Within GW (G0W0@HSE06), AlN (Pm-3n, no. 223) is found to have a theoretical bandgap energy of 5.1 eV. Experiment gives AlN (wurtzite, P63mc) a band gap of 6.2 eV (298 K).
Within r2SCAN, Mn6AlSb (P4/mmm, no. 123) is found to have a theoretical bandgap energy of 0.0 eV.
Within HSE06, Hg3IrO6 (R-3c, no. 167) is found to have a theoretical bandgap energy of 1.5 eV.
LaCo2AlO5 (P-1, no. 2) was studied in HSE06, where its theoretical bandgap energy equals 3.6 eV.
Within r2SCAN+U, Cu2MoO5 (I41/a, no. 88) is found to have a theoretical bandgap energy of 1.7 eV.
Within HSE06, CuZn2AlTe4 (I-42m, no. 121) is found to have a theoretical bandgap energy of 2.3 eV.
InAl2As3 (I-42d, no. 122) was studied in r2SCAN+rVV10, where its theoretical bandgap energy equals 1.7 eV.
GeTc2O6 (P42/mnm) was studied in HSE06, where its theoretical bandgap energy equals 2.5 eV.